Simulation summary

Compound & Space group & Case & Theory & Remark & Result \\
\hline
TiAl3 & I4/mmm & Au migration by the vacancy mechanism, on Al's site, paired with a vacancy of Al, rich limits set by the pure elements or spontaneous vacancies, ignoring other compounds & RPBE on r²SCAN geometries & the same calculation in r2SCAN missed its lab check; diffusion in real samples may be far faster & activation energy of diffusion with equilibrium vacancies (Ti-rich) 2.68 eV; activation energy of diffusion with equilibrium vacancies (Al-rich) 3.20 eV \\
w-AlN with 12.5% O on the anion sublattice and 4.17% compensating vacancies on the cation sublattice & - & stress: 0, cell: Al₄₆N₄₂O₆, polarization switching: homogeneous, path: via layered hexagonal & r2SCAN & not checked against measurements & switching barrier 200.5 meV per formula unit; energy of the reversed state relative to the start, with the dopants left in place 0.0 meV per formula unit \\
titanium disilicide & Cmcm & Fᵢ, HF/H₂ atmosphere at 1 bar per gas, in the absence of compound formation & RPBE on rescaled r²SCAN geometries & not checked against measurements & log10 of the solubility in F atoms per host atom (100 °C) -50.7; log10 of the solubility in F atoms per host atom (400 °C) -30.1; log10 of the solubility in F atoms per host atom (800 °C) -20.5 \\
Cl⁺ fragment ion production via e⁻ + YCl₃ → YCl₂ + Cl⁺ + 2e⁻ in the gas phase & - & - & r²SCAN-D4//ωB97X-D3(BJ) & not checked against measurements & thermochemical threshold energy at 0 K 18.35 eV \\
2D MoS₂ (one monolayer thick) after swapping 2.9 S atoms per square nanometre for Cl & - & in-plane supercell area: 1.40 nm2 & r²SCAN+rVV10 & - & mean Bader charge before the modification (surface Mo bonded to 1 Cl of the added atoms) 1.33 e; mean Bader charge after the modification (surface Mo bonded to 1 Cl of the added atoms) 1.30 e; mean length of the intact back bonds to S before the modification (surface Mo bonded to 1 Cl of the added atoms) 2.403 Å; mean length of the intact back bonds to S after the modification (surface Mo bonded to 1 Cl of the added atoms) 2.409 Å \\
gaseous Ga(OMe)2 & - & name: dimethoxogallium & binary-encounter-Bethe (BEB) theory on Hartree-Fock orbitals with an ωB97M-V threshold & not checked against measurements & electron-impact ionization rate coefficient (Maxwellian electrons, kT = 2 eV) 2.6e-16 m³/s; electron-impact ionization rate coefficient (Maxwellian electrons, kT = 3 eV) 2e-15 m³/s; electron-impact ionization rate coefficient (Maxwellian electrons, kT = 5 eV) 1.3e-14 m³/s; electron-impact ionization rate coefficient (Maxwellian electrons, kT = 10 eV) 7e-14 m³/s \\
clean 2×2-reconstructed AlN(0001) with aluminum adatoms & - & reaction NH3(g) → NH2* + H* (dissociative adsorption; NH2 goes to the Al rest atom and H to the Al adatom) at an adatom and the nearest rest atom (bare Al and bare Al), computational cell spanning 1.00 nm^2 & r²SCAN+rVV10 & - & zero-point correction to the activation barrier (from the adsorbed state) -0.20 eV; zero-point correction to the transition-state energy (relative to the separated reactants) -0.09 eV; zero-point correction to the adsorption energy before reaction 0.12 eV; zero-point correction to the reaction energy (from the separated reactants to the product) -0.03 eV \\
amorphous SiO2 with 4.1 OH per nm² & - & MoOCl4 adsorbed on a full inhibitor layer of ethanol (bound by EtOH + OH* → C2H5O* + H2O; 3.4 per nm²), less one molecule per cell,, 1.45 nm² cell & transition-state theory on r²SCAN+rVV10 & not checked against measurements; one patch of a glass that a learned potential made; the slab has a lower form; with estimated vibrations & Arrhenius activation energy of molecular desorption (400 °C) 1.01 eV; log10 of the prefactor of molecular desorption in s⁻¹ (400 °C) 18.2; log10 of the rate constant of molecular desorption in s⁻¹ (250 °C) 8.4; log10 of the rate constant of molecular desorption in s⁻¹ (400 °C) 10.6; log10 of the rate constant of molecular desorption in s⁻¹ (550 °C) 12.0 \\
amorphous In-Ga-Zn oxide (In:Ga:Zn = 1:3:6) & - & H that isn't a hydroxyl's at an O vacancy holding one H (charge 0; with one electron trapped on metals) & LAK on r²SCAN geometries & not checked against measurements; a learned potential made the glass; such forms are almost never the stable ones; some sites may ionize in a larger cell & isotropic ¹H hyperfine coupling (mean over 14 sites) 68 MHz; isotropic ¹H hyperfine coupling (lowest of 14 sites) 2 MHz; isotropic ¹H hyperfine coupling (highest of 14 sites) 220 MHz; scatter (1σ) of the isotropic ¹H hyperfine coupling (over 14 sites) 76 MHz; isotropic ¹H hyperfine coupling (mean over the 5 sites where it's bonded to 1 Ga and 1 Zn) 59 MHz; isotropic ¹H hyperfine coupling (mean over the 3 sites where it's bonded to 1 Ga and 2 Zn) 70 MHz \\
the aqueous cleavage of the Si-O bond of Si(OSiH3)3-OSiH3 (a cluster model of SiO2) by water (helped by H3PO4) & - & 3 further explicit waters, etchant at 1 mol/L, direct path with no adduct & LC-ωPBE-D3(BJ)/SMD//B3LYP-D4 & this method missed its lab check; the change with temperature is unreliable & log10 of the Eyring rate per bond in s⁻¹ (80 °C, 1 mol/L of etchant) -2.1; log10 of the Eyring rate per bond in s⁻¹ (160 °C, 1 mol/L of etchant) -1.6 \\
wurtzite AlN alloyed with Lu at 8.33% of the cation sites & - & (0001) film, biaxial strain ε = -2%, one quasi-random cation arrangement in an Al₄₄Lu₄N₄₈ cell & r2SCAN & not checked against measurements & static permittivity perpendicular to c (at fixed strain) 7.94; static permittivity along c (at fixed strain) 9.47 \\
amorphous InGaZnO4 of low density (4.75 g/cm³) & - & O atom (bonded to 1 In, 1 Ga and 1 Zn; 2.00 Å from the defect) at interstitial H (charge +1; as a hydroxyl; nearest metals In at 2.6 Å, In at 2.6 Å, Zn at 2.8 Å, In at 2.8 Å and Zn at 3.0 Å) & HSE06 on r²SCAN geometries & such values missed their lab check; a learned potential made the glass & quadrupole coupling C_Q of ¹⁷O 4.13 MHz \\
reaction Ru(chd)(CO)3* → Ru(CO)3* + chd* on Ru(10-15) & - & chd: 1,3-cyclohexadiene & optB88-vdW//rev-vdW-DF2 & this method puts whole depositions too far uphill & reaction energy (each species adsorbed separately) -1.79 eV \\
one copper atom on an unsupported 1H-WSe₂ monolayer with two neighbouring selenium vacancies on the upper side & - & - & rev-vdW-DF2 on r²SCAN+rVV10 geometries & not checked against measurements & barrier to pass through the sheet from where it lands (from above) 3.01 eV; barrier to pass through the sheet from where it lands (from below) 1.34 eV \\
an isolated pair of neutral Zn and Bi atoms & - & lowest electronic state found, positive if the Bi end is positive & scalar-relativistic r²SCAN & - & dipole moment (2.4 Å apart) 0.58 D; dipole moment (2.6 Å apart) 0.34 D; dipole moment (2.8 Å apart) 0.14 D \\
hydroxylated α-Al2O3(0001), with 15.3 bridging OH per nm², after replacing 10.2 OH per nm² by Br & - & reaction OH(surface) + HBr(g) → Br(surface) + H2O(g), 1.37 nm² cell & HSE06//r²SCAN+rVV10 & not checked against measurements; a rebuilt layer, which a real surface needn't reach & mean reaction energy (from zero up to this coverage) 0.44 eV; mean reaction energy (from 5.1 per nm² up to this coverage) 0.52 eV \\
the gas-phase dissociative ionization e⁻ + allyl → C2H3 + CH2⁺ + 2 e⁻ & - & parent molecule: allyl radical & CCSD(T)//ωB97X-D3(BJ) & not checked against measurements & thermochemical threshold energy at 0 K 15.59 eV \\
gas-phase reaction Ru(cyclo[CHCHCHCHN])(EtCp) + Si(NH2)4 → Ru(EtCp)(NH2) + Si(NH2)3(cyclo[NCHCHCHCH]) & - & second reactant: a molecular model of an amino group; surface modeled: silicon nitride & ωB97X-D3(BJ) & - & Ru-N distance (new bond in the first product) 1.91 Å; Ru-N Mayer bond order (new bond in the first product) 0.88; Hirshfeld charge on the Ru in the first product 0.33 e; Si-N distance (new bond in the second product) 1.76 Å; Si-N Mayer bond order (new bond in the second product) 0.95; Hirshfeld charge on the Si in the second product 0.50 e \\
thermal ALD of TaSi2 on Si-terminated TaSi2(10-12) from Ta((CH3)3CN)(N(CH3)2)3, then SiHCl3, then H2 & - & doses: 10 Pa for 2 s then 100 Pa for 10 s then 100 Pa for 10 s, with 5 s purges & a mean-field microkinetic model on r²SCAN+rVV10//rev-vdW-DF2 (worse than guessing on published processes) & this model missed its lab check; growth from the precursor alone may be false; the model has no sink for the precursor's carbon, so any that stays limits growth; saturation is unsure, as dense layers rebuild the surface; no growth of TaSi2, with solid TaN favoured; that may be false, as this functional puts deposition too far uphill & net Si growth per cycle (400 °C) -0.20 atoms/nm²; net Ta growth per cycle (400 °C) -0.10 atoms/nm² \\
gas-phase reaction WBr4 → WBr3 + Br & - & - & CCSD(T)//PBE0-D3(BJ) & - & bond dissociation enthalpy at 298 K 307.7 kJ/mol \\
pristine RuAl(110) & - & surface Al atom (bonded to 6 Ru and 3 Al, and to Sn of the adsorbate; 0.1 Å below the adsorbate-free surface's top heavy atom; one of 2 alike) beside intact adsorbed Sn(NMe2)4, adsorption density 1.00 nm⁻² & r²SCAN+rVV10 & partly dissociated, with a bond stretched by over 18%; at best metastable, as a reacted form is lower & shortest bond length Al-Ru 2.46 Å; longest bond length Al-Ru 2.62 Å; shortest bond length Al-Al 2.81 Å; longest bond length Al-Al 2.93 Å; bond length Al-Sn (to the adsorbate) 2.89 Å \\
OsCl₃⁺ + O + 2e⁻ channel in electron ionization of gaseous OsOCl₃ & - & - & r²SCAN-D4//ωB97X-D3(BJ) & not checked against measurements & thermochemical threshold energy at 0 K 14.00 eV \\
In-Ga-Zn oxide (amorphous, 2:1:1 metal atomic ratio) & - & O atom (bonded to 1 In and 2 Ga; 3.38 Å from the defect) at an O vacancy (charge 0; the missing O was bonded to 1 In, 1 Ga and 2 Zn; nearest metals In at 1.5 Å, Ga at 1.8 Å, Zn at 1.8 Å, Zn at 2.8 Å and Ga at 3.7 Å) & r2SCAN & not checked against measurements; a learned potential made the glass; with the core hole its sign may differ & initial-state O 1s binding-energy shift (relative to its element's mean in the defect-free film) 0.15 eV; initial-state O 1s binding-energy shift (relative to the same atom without the defect) -0.08 eV \\
Cu(111) (clean surface) & - & reaction SiH2I2 → SiH2I* + I* at a full inhibitor layer of aniline (bound by aniline → C6H6N* + ½ H2; 5.4 per nm²), less one molecule per cell,, supercell area 1.48 nm², p_gas = 10 Pa & transition-state theory on optB88-vdW//r²SCAN+rVV10 & not checked against measurements; from a constrained structure, not a true saddle; the product can fall back, so it assumes a further step that takes 1 s; the top may be a constrained point on the way into the layer; with estimated vibrations & log10 of the net rate per site in s⁻¹, ignoring competing reactions (250 °C) -13.3; log10 of the net rate per site in s⁻¹, ignoring competing reactions (400 °C) -13.1; log10 of the net rate per site in s⁻¹, ignoring competing reactions (550 °C) -12.9 \\